Computed values

* Ba4SrSn3O12 (Im-3m, cubic), H_{i}×, 40-atom cell: vdW-DF-C09 average DOS within approximately ±0.4 eV of the Fermi level 0.694 states/eV per atom
* LiNbO3-type ZnTiO3 (R3c), Cd substituting for Ti, 1 in 8: DFT (PBEsol) net spin magnetic moment per cell 2 μ_B, largest on-site spin moment 0.207 μ_B
* Ca6SeTe5(010) surface (C2/m, monoclinic), 13.2 Å film: HISS calculated Eg 2.6 eV
* wurtzite ZnSe (P63mc), Ta substituting for Zn, 6.25% Ta: r2SCAN+rVV10 calculated widest band gap in the vicinity of the Fermi level 1.307 eV, calculated HOMO-LUMO gap 0.000 eV [experiment: undoped ZnSe (wurtzite, P63mc): band gap 2.8 eV (0 K, direct)]
* NbMoS2Se2 (Imm2, orthorhombic), As_{S} (next to 3 Nb), 1 in 8: SCAN+rVV10 average DOS within approximately ±0.4 eV of the Fermi level 0.368 states/eV per atom
* NiZnAs (P4/nmm), neutral Ni interstitial, 24-atom cell: HSE06 hybrid DFT average DOS within approximately ±0.4 eV of the Fermi level 0.302 states/eV per atom
* Hf3Ta2Ga3 (P-31m, trigonal): r2SCAN meta-GGA a-axis lattice constant 7.878 Å, lattice constant c 5.432 Å
* Fe2S3 (R-3c, rhombohedral): DFT (PBEsol) V/N 13 Å^3/atom
* Pb2Sn2SSe3(110) surface (P4mm, tetragonal), 14.9 Å film: r2SCAN meta-GGA E_vac − E_VBM 4.0 eV
* NiNbO4 (C2/m), (001) surface, 12.2 Å film: HSE03 calculated Eg 0.0 eV
* GeBi2Se4 (R-3m, rhombohedral): TASK calculated Eg 1.2 eV
* Sc5Pt4Zn (P4/mmm): PET-OMat-S (machine-learned potential) elastic stiffness constant C44 53.40 GPa, polycrystalline Poisson's ratio ν (Hill average) 0.346, polycrystalline longitudinal sound velocity 4.197 km s⁻¹, speed of sound (shear waves, polycrystal) 2.037 km s⁻¹, Debye temperature from elastic wave velocities 259.2 K
* In7GaAsSb7 (Cm, monoclinic), As_{In}× (site 7 of 7), 48-atom cell: HSE06 hybrid DFT (remark: doubtful) net spin magnetic moment per cell 0.500 μ_B, largest on-site spin moment 0.060 μ_B
* IrWO5 (Amm2, orthorhombic): HSE03 average DOS within approximately ±0.4 eV of the Fermi level 0.215 states/eV per atom
* FeCo2Ga (Fm-3m), (110) surface, 4.0 Å film: HSE06 hybrid DFT (remark: doubtful: it includes the strain energy of another functional's geometry) surface energy 1.9 J/m2
* BaIrIn2 (Cmcm), (001) surface, 16.1 Å film: BEEF-vdW (remark: doubtful: it includes the strain energy of another functional's geometry) surface energy 0.7 J/m2